Formula  Case  Functional  Remark  Result
reaction TiCp2* + H* → Ti(Cp)* + CpH* on N/Ti-terminated TiN(100)  -  r2SCAN+rVV10//rev-vdW-DF2  this method puts whole depositions too far uphill  reaction energy (each species adsorbed separately) 0.72 eV
dissociation of adsorbed C2H4 into CH2CH* and H* on Al-terminated Al3Ti(110)  -  rev-vdW-DF2  not checked against measurements  reaction energy (each species adsorbed separately) 0.11 eV
native oxide of molybdenum, modeled as amorphous MoO3 with 4.1 OH per nm²  reaction O-H* + HfCl4 → O-HfCl3* + HCl at a full inhibitor layer of aniline (bound by aniline + OH* → C6H6N* + H2O; 2.7 per nm²), less one molecule per cell,, 1.46 nm² cell  optB88-vdW//r2SCAN+rVV10  not checked against measurements; a structure isn't fully relaxed; one patch of a glass that a learned potential made  reaction energy (from the separated reactants to the separated products) -0.74 eV
HF* → F* + H* on F-precovered Mo(321) (10.8 F atoms/nm²)  1.11 nm² cell  r2SCAN+rVV10//rev-vdW-DF2  not checked against measurements  reaction energy (each species adsorbed separately) -0.90 eV